DFT results

monoclinic Cd3SSe3Zn [Pm], neutral Se monovacancy (site 3 of 3), simulation box of 32 atoms; r2SCAN meta-GGA; calculated widest gap near the Fermi level 1.792 eV; calculated gap between filled and empty levels 1.792 eV
orthorhombic AlGa4InP6 [Pmm2], neutral Ga monovacancy (site 2 of 4), relative to the pure elements, supercell of 24 atoms; GGA-PBEsol; formation energy 4.39 eV
rhombohedral In14Ni3Pd3 [R3m], Co incorporated on the Ni sublattice, substitution level 1/6; r2SCAN meta-GGA; lattice constant a 13.21 Å; lattice constant c 8.092 Å; mean distance from the doped site to its 9 nearest neighbours 2.697 Å; change in volume per atom -0.090 %
Rb3Mn2Br7 [I4/mmm], (100) surface, 7.9 Å film; HISS (remark: not the ground state); ionization energy 6.04 eV
monoclinic Ir5Mo(010) surface [C2/m], 7.7 Å thick film; PET-OMAD-S (machine-learned potential); surface energy 3.19 J/m2
tetragonal Ag5Cu2(101) surface [I4/mmm], 11.3 Å thick film; r2SCAN+SOC; calculated band gap 0.00 eV
trigonal Cs2I6NaV [P-3m1], neutral I monovacancy, simulation box of 30 atoms; r2SCAN meta-GGA; spin polarisation near the Fermi level 99.69 %; net spin moment of the cell 7 μB; largest spin moment on one atom 2.398 μB
Sn2S3Te [P3m1], Al substituting for Sn (next to 3 S and 3 Te), 1 in 8; rev-vdW-DF2; substitution energy -1.53 eV
tetragonal Cu4P2Sc [P4_2/mnm], neutral Sc monovacancy, relative to the pure elements, supercell of 28 atoms; optPBE-vdW (remark: doubtful: it includes the strain energy of another functional's geometry); formation energy 2.92 eV
monoclinic Br5SbSr4 [C2/m], neutral Sr monovacancy (next to 4 Br and 2 Sb), simulation box of 30 atoms; r2SCAN0; calculated widest gap near the Fermi level 2.211 eV; calculated gap between filled and empty levels 2.211 eV
tetragonal Ge2Sn(100) surface [I-4m2], 8.4 Å film with H-terminated surfaces; HSE12+SOC (remark: doubtful: this k-mesh is coarse for a metal); ionization energy 4.78 eV
monoclinic F3KOTe [P2_1]; HSE06 hybrid DFT; calculated widest gap near the Fermi level 5.982 eV; calculated gap between filled and empty levels 5.982 eV
orthorhombic IrV11 [Immm]; SevenNet-0 (machine-learned potential); shear modulus (Hill average) 22.32 GPa; Young's modulus (Hill average) 64.69 GPa; Poisson's ratio (Hill average) 0.449; longitudinal speed of sound in a polycrystal 5.585 km/s; transverse speed of sound in a polycrystal 1.701 km/s; elastic Debye temperature 242.3 K
orthorhombic ordered BaSn2.75Ge0.25 [Imm2]; GGA-PBEsol; longitudinal speed of sound in a polycrystal 3.357 km/s; transverse speed of sound in a polycrystal 1.960 km/s; elastic Debye temperature 209.1 K
monoclinic AgF4Pd [C2/c], O incorporated on the F sublattice (2-fold site), substitution level 1/16; HSE06 hybrid DFT (remark: doubtful: it includes the strain energy of another functional's geometry); substitution energy 1.55 eV
tetragonal AgNaS4SnZn [I-4]; MS-PBEl; volume 24.4 Å³/atom
tetragonal IrPt2Zr [P4/mmm], Na incorporated on the Zr sublattice, substitution level 1/8; GGA-PBEsol; substitution energy 4.12 eV
rhombohedral BiO12Sc6 [R-3]; HISS; density of states within about 0.4 eV of the Fermi level 0.430 states/eV per atom
orthorhombic CdMg3O6Zn2 [C222], neutral Zn monovacancy, simulation box of 48 atoms; r2SCAN meta-GGA; mean outward shift of the defect site's first shell of neighbours 0.284 Å; largest shift of a host atom 0.304 Å
tetragonal Hg2Nb3 [I4/mmm]; r2SCAN meta-GGA; elastic Debye temperature 243.2 K
orthorhombic Al5Sb3Te3 [Pmm2], neutral Al monovacancy (next to 4 Sb), simulation box of 44 atoms; GGA-PBEsol; calculated widest gap near the Fermi level 0.787 eV; calculated gap between filled and empty levels 0.000 eV
Ru3Pt2CuAl2 [P4/mmm]; GGA-PBEsol; density of states within about 0.4 eV of the Fermi level 0.878 states/eV per atom
Sc3Zn2In [P4/mmm], (101) surface, 9.5 Å film; HSE06 hybrid DFT; density of states within about 0.2 eV of the Fermi level 0.607 states/eV per atom
orthorhombic Ga2N4ScY [Pmm2]; r2SCAN meta-GGA; median energy of the optical transitions 6.046 eV